Simulation summary

atomic chlorine adsorbed on the clean (111) facet of Al, 0.91/nm² coverage by r2SCAN+rVV10 → shortest bond from adsorbate Cl to surface Al 2.19 Å
SiCl$_4$ adsorbate on a bare α-Al$_2$O$_3$(1$\bar{1}$02) slab, adsorbed without dissociation, 0.82/nm² by r2SCAN+rVV10 (remark: a bond of the surface opens) → shortest bond from adsorbate Cl to surface Al 2.31 Å, shortest bond from adsorbate Si to surface O 1.66 Å, largest change in Si-Cl bond length on adsorption 0.288 Å
Al(CH3)2ClF adsorbed on Al-terminated Al3Ti(110) by rev-vdW-DF2 → shortest bond from adsorbate Cl to surface Al 2.42 Å, shortest bond from adsorbate F to surface Al 1.86 Å, Al-C bond length within the adsorbate 1.95 Å, Al-Cl bond length within the adsorbate 2.32 Å, Al-F bond length within the adsorbate 1.82 Å
TiCpCl3 adsorbed on Al-terminated γ-TiAl(110) by rev-vdW-DF2 → shortest bond from adsorbate Cl to surface Al 2.45 Å, longest Ti-C bond length within the adsorbate 2.38 Å, longest C-C bond length within the adsorbate 1.42 Å, longest Ti-Cl bond length within the adsorbate 2.38 Å
atomic Cl adsorbed on Al-terminated θ-CuAl2(001) precovered with 10.9 N per nm², 1.46 nm² surface supercell by rev-vdW-DF2 (remark: the surface itself rearranges; may include a further rebuilding of the surface) → shortest bond from adsorbate Cl to surface Al 2.35 Å
Cl adatom on a bare NiAl(110) slab, 1.08/nm² coverage by rev-vdW-DF2 → shortest bond from adsorbate Cl to surface Al 2.31 Å
Al(CH3CH(CH2)CH3)3Cl adsorbed on Al-terminated RuAl(100) by rev-vdW-DF2 → shortest bond from adsorbate Cl to surface Al 2.37 Å, longest Al-C bond length within the adsorbate 2.04 Å, longest C-C bond length within the adsorbate 1.54 Å, Al-Cl bond length within the adsorbate 2.38 Å